Computed values

compound	symmetry	system	theory	remark	result
Ba6Hf5S16	I4/mmm	electrons	HSE06+SOC	-	thermoelectric power at 300 K and a carrier density of 1e+18 cm⁻³ -399 μV/K; thermoelectric power at 300 K and a carrier density of 1e+19 cm⁻³ -202 μV/K; thermoelectric power at 300 K and a carrier density of 1e+20 cm⁻³ -53 μV/K
Ca₂V₂O₇ (calcium pyrovanadate)	P1̄	holes	HSE06+SOC	The holes are so heavy that they may hop rather than move in bands, which the calculation assumes	thermoelectric power at 300 K and a carrier density of 1e+18 cm⁻³ 697 μV/K; thermoelectric power at 300 K and a carrier density of 1e+19 cm⁻³ 499 μV/K; thermoelectric power at 300 K and a carrier density of 1e+20 cm⁻³ 303 μV/K; thermoelectric power at 300 K and a carrier density of 1e+21 cm⁻³ 125 μV/K
hafnium titanium oxide (Hf₇TiO₁₆)	P1	CB electrons	HSE06+SOC	The electrons are so heavy that they may hop rather than move in bands, which the calculation assumes	thermoelectric power at 300 K and a carrier density of 1e+18 cm⁻³ -780 μV/K; thermoelectric power at 300 K and a carrier density of 1e+19 cm⁻³ -582 μV/K; thermoelectric power at 300 K and a carrier density of 1e+20 cm⁻³ -383 μV/K; thermoelectric power at 300 K and a carrier density of 1e+21 cm⁻³ -184 μV/K
columbite-type calcium metaniobate	-	holes	r2SCAN+SOC	-	thermoelectric power at 300 K and a carrier density of 1e+18 cm⁻³ 707 μV/K; thermoelectric power at 300 K and a carrier density of 1e+19 cm⁻³ 509 μV/K; thermoelectric power at 300 K and a carrier density of 1e+20 cm⁻³ 314 μV/K; thermoelectric power at 300 K and a carrier density of 1e+21 cm⁻³ 141 μV/K
barium tin oxide (BaSn₂O₃)	C2/c	holes	r2SCAN+SOC	-	thermoelectric power at 300 K and a carrier density of 1e+18 cm⁻³ 555 μV/K; thermoelectric power at 300 K and a carrier density of 1e+19 cm⁻³ 357 μV/K; thermoelectric power at 300 K and a carrier density of 1e+20 cm⁻³ 165 μV/K; thermoelectric power at 300 K and a carrier density of 1e+21 cm⁻³ 36 μV/K
CdZnS2	P-4m2	electrons	r2SCAN+SOC	-	thermoelectric power at 300 K and a carrier density of 1e+18 cm⁻³ -273 μV/K; thermoelectric power at 300 K and a carrier density of 1e+19 cm⁻³ -107 μV/K; thermoelectric power at 300 K and a carrier density of 1e+20 cm⁻³ -28 μV/K
magnesium indium fluoride (MgInF₅)	C2/c	holes	r2SCAN+SOC	The holes are so heavy that they may hop rather than move in bands, which the calculation assumes	thermoelectric power at 300 K and a carrier density of 1e+18 cm⁻³ 764 μV/K; thermoelectric power at 300 K and a carrier density of 1e+19 cm⁻³ 565 μV/K; thermoelectric power at 300 K and a carrier density of 1e+20 cm⁻³ 369 μV/K; thermoelectric power at 300 K and a carrier density of 1e+21 cm⁻³ 182 μV/K
SrBi₂Ta₂O₉ (strontium bismuth tantalate)	Cmc2₁	CB electrons	HSE06+SOC	-	thermoelectric power at 300 K and a carrier density of 1e+18 cm⁻³ -534 μV/K; thermoelectric power at 300 K and a carrier density of 1e+19 cm⁻³ -336 μV/K; thermoelectric power at 300 K and a carrier density of 1e+20 cm⁻³ -147 μV/K; thermoelectric power at 300 K and a carrier density of 1e+21 cm⁻³ -47 μV/K
rubidium protactinium fluoride (RbPaF₆)	Cmme	CB electrons	r2SCAN+SOC	The electrons are so heavy that they may hop rather than move in bands, which the calculation assumes	thermoelectric power at 300 K and a carrier density of 1e+18 cm⁻³ -782 μV/K; thermoelectric power at 300 K and a carrier density of 1e+19 cm⁻³ -583 μV/K; thermoelectric power at 300 K and a carrier density of 1e+20 cm⁻³ -384 μV/K; thermoelectric power at 300 K and a carrier density of 1e+21 cm⁻³ -180 μV/K
strontium calcium tin sulfide (Sr₃Ca₃SnS₈)	R3̄m	holes	r2SCAN+SOC	-	thermoelectric power at 300 K and a carrier density of 1e+18 cm⁻³ 561 μV/K; thermoelectric power at 300 K and a carrier density of 1e+19 cm⁻³ 365 μV/K; thermoelectric power at 300 K and a carrier density of 1e+20 cm⁻³ 185 μV/K; thermoelectric power at 300 K and a carrier density of 1e+21 cm⁻³ 82 μV/K
lithium ytterbium antimonide (LiYbSb)	Pnma	holes	r2SCAN+SOC	The undoped crystal's own electrons and holes change the coefficient by 10 μV/K or more up to 10²¹ per cm³ at 300 K, up to 10²¹ at 600 K and up to 10²¹ at 900 K, and the second set's often at heavier doping and lower temperature too. Those values, of which some even have their sign reversed, hang on the overlap, and on giving electrons and holes the same relaxation time. r2SCAN can close a real gap; The holes are so heavy that they may hop rather than move in bands, which the calculation assumes	thermoelectric power at 300 K and a carrier density of 1e+18 cm⁻³ -76 μV/K; thermoelectric power at 300 K and a carrier density of 1e+19 cm⁻³ -76 μV/K; thermoelectric power at 300 K and a carrier density of 1e+20 cm⁻³ -77 μV/K; thermoelectric power at 300 K and a carrier density of 1e+21 cm⁻³ -87 μV/K
Mg4P6ON12	I-43m	electrons	HSE06+SOC	-	thermoelectric power at 300 K and a carrier density of 1e+18 cm⁻³ -433 μV/K; thermoelectric power at 300 K and a carrier density of 1e+19 cm⁻³ -240 μV/K; thermoelectric power at 300 K and a carrier density of 1e+20 cm⁻³ -85 μV/K; thermoelectric power at 300 K and a carrier density of 1e+21 cm⁻³ -26 μV/K